Simulation summary

r2SCAN+D4 gives rhombohedral Ga4 Ge1 S4 Si1 (No. 160) a total magnetic moment per atom of 0.00 μ_B/atom.
GGA-PBEsol predicts that tetragonal Ca2 Cu3 Si4 Zn1 (No. 115) has a D_calc of 4.64 g/cm³ and a DOS at E_F of 0.26 per eV per atom.
r2SCAN+rVV10 gives monoclinic Hg1 I4 Pb1 (No. 8) a total magnetic moment per atom of 0.00 μ_B/atom.
r2SCAN+rVV10 gives hexagonal mercuric oxide (No. 152) a total magnetic moment per atom of 0.00 μ_B/atom.
a learned potential, quasi-harmonic to first order, on a structure that the potential relaxed and DFT didn't gives filled skutterudite SrOs4As12 a coefficient of linear thermal expansion parallel to c at 300 K (machine learning force field) of 7.4 10⁻⁶/K.
r2SCAN+rVV10 gives KCu3Se3 (Pm-3n) an atomic volume of 21.8 Å^3/atom.
r2SCAN+rVV10 predicts that Sb3AsO6 (P21) has a D_calc of 5.49 g/cm³, an energy above the convex hull of competing phases of 21 meV atom⁻¹ and an E_coh of 4.25 eV per atom.
r2SCAN+rVV10 predicts that monoclinic Br6 Pb1 Sn2 (No. 12) has a D_calc of 5.37 g/cm³, an energy above the convex hull of competing phases of 13 meV atom⁻¹ and an E_coh of 3.00 eV per atom.
r²SCAN predicts that Li2Pt2B (Pbam) (no spin) has a formation enthalpy of -0.64 eV per atom.
HSE gives TlLaBrCl3 (Pmc21) a calculated minimum direct energy gap of 4.47 eV.
r²SCAN gives cubic Ca3 Ge3 La2 O12 (No. 230) a formation enthalpy of -2.80 eV per atom.
r²SCAN predicts that orthorhombic H3 Li1 Pd4 (No. 71) has a formation enthalpy of -0.20 eV per atom.
r2SCAN, for the best-conducting or the mean polarisation gives Ca4Pt3 (P4/mmm) a lowest plasmon energy ħω_p (highest-conductivity or averaged polarization) of 10.31 eV.
r²SCAN predicts that LiPtAlGe (F-43m) has an atomic volume of 14.3 Å^3/atom.
r2SCAN+rVV10, from the Fermi surface predicts that orthorhombic Ga1 Ir2 Lu2 (No. 71) has a direction-averaged plasma frequency of 3.97 eV.
DD-r2SCANH with spin-orbit coupling predicts that orthorhombic O6 Sc2 W1 (No. 19) has a calculated bandgap of 5.15 eV.